First-principles data

Q: What does HSE06 with spin-orbit coupling where it matters, averaged at 300 K, over all directions give for ZnMoO2 (C2/m) (carriers: both) (remark: without spin-orbit coupling)?
A: The mean hole mass in HSE06 is 1.37 mₑ.

Task: estimate the r²SCAN result for Ba4Ti3O10 (I4/mmm).
Answer: energy of formation -3.36 eV per atom

Task: estimate the AMSET (on HSE06's bands) result for BiScO<sub>4</sub> (P2/c) (wavelength: 248, thickness: 2000, diameter: 50, bias: 3, gap: HSE06, bands: hse06).
Answer: mobility of electrons in the photodiode 121.1 cm²/(V s) and mobility of holes in the photodiode 7.0 cm²/(V s)

Q: What does r2SCAN+rVV10 give for Si<sub>2</sub>Te (Cmcm)?
A: The net moment is 0.00 μB per atom.